(100)-oriented PdRaSi surface [P2₁/c, #14] by DFT (r2SCAN) => work function Φ 1.82 eV
(110)-oriented AuGaMg surface [F4̄3m, #216] by DFT (r2SCAN) => work function Φ 4.02 eV
(100)-oriented HfRh₂Sn surface [I4/mmm, #139] by DFT (r2SCAN) => work function Φ 4.21 eV
(001)-oriented Al₂LiTa surface [P4/mmm, #123] by DFT (r2SCAN) => work function Φ 3.04 eV
(101̄4)-oriented HfN₂Tm surface [R3̄m, #166] by DFT (PBEsol) => work function Φ 1.99 eV
(112̄0)-oriented Al₃Co₂Ru surface [P3̄m1, #164], without spin polarization by DFT (r2SCAN) => work function Φ 4.78 eV
(111)-oriented PtRu₃Ti₄ surface [Pmmm, #47] by DFT (r2SCAN) => work function Φ 3.97 eV
MgPd2Zn [I4/mmm], (112) surface by DFT (r2SCAN) => work function Φ 4.34 eV
Zr6ReZn5 [Cmmm], (132) surface by DFT (r2SCAN) => work function Φ 4.18 eV
CrB-type YCo [Cmcm], (010) surface by DFT (r2SCAN) => work function Φ 3.08 eV
(110)-oriented TaW₄ surface [I4/mmm, #139] by DFT (r2SCAN) => work function Φ 4.78 eV
WPt2 [Immm], (110) surface by DFT (PBEsol) => work function Φ 5.38 eV